Calculated properties

## cubic Ba2CrNbO6 (Fm-3m, #225), -0.8% strain applied along the [111] axis
HSE06 hybrid DFT results
remark: not the ground state
largest spin moment on one atom: 2.800 μB

## orthorhombic H4NiO2I2 (Pmna, #53), under 2.5 GPa pressure
TASK results
largest spin moment on one atom: 1.543 μB
median energy of the optical transitions: 8.467 eV

## orthorhombic RuF2Cl2 (Cmmm, #65)
MS-PBEl results
remark: not the ground state
largest spin moment on one atom: 1.525 μB

## cubic SrCu3Sn4O12 (Im-3, #204)
B3PW91 results
largest spin moment on one atom: 0.696 μB

## rhombohedral Ca4RuO6 (R-3c, #167), -1.6% strain applied along the [0001] axis
r2SCAN meta-GGA results
largest spin moment on one atom: 1.488 μB
energy relative to the unstrained cell: 2.510 meV/atom
uniaxial stress, positive in tension: -3.960 GPa

## tetragonal HgVC4N4S4 (I-4, #82)
MS-B86bl results
largest spin moment on one atom: 1.533 μB

## Sr3CuMoO6 (C2/c)
HSE06 hybrid DFT results
largest spin moment on one atom: 0.808 μB

## tetragonal K2BaIrO4 (I-4m2, #119)
HSE06 hybrid DFT results
largest spin moment on one atom: 1.733 μB